DFT results

Task: estimate the r2SCAN result for C on Si's site near the interface of SiO2 on 4H-SiC(1-100) (0.3 Å into the amorphous SiO2 from interface 1, at a site bonded to 1 C + 3 O) (remark: one site in one model; shallow levels aren't counted; includes a wider rearrangement of the stack; involves a charge that breaks a bond of the interface's own).
Answer: stable charge state at the VBM of 4H-SiC 0.00 e and stable charge state at the CBM of 4H-SiC -2 e